Simulation summary

[r2SCAN] OS2Sr (space group #41) (remark: doubtful: the cell and its end members may not have kept one structure): energy of mixing from SrS3 and SrO3 in the Aea2 structure = 104.8 meV/atom
[SevenNet-0 (machine-learned potential)] Sr2SO5 (space group C2) (remark: doubtful: the cell and its end members may not have kept one structure): energy of mixing from SrS3 and SrO3 in the Aea2 structure = -299.9 meV/atom